First-principles data

Task: estimate the rev-vdW-DF2 result for the reaction Ni(CH3N(CH2)CH2CH(CH3)O)* → Ni* + CH3N(CH2)CH2CH(CH3)O* on Ni-terminated δ-Ni2Si(100) (axes b < a < c) (remark: this method puts whole depositions too far uphill).
Answer: reaction energy with each species adsorbed separately -0.24 eV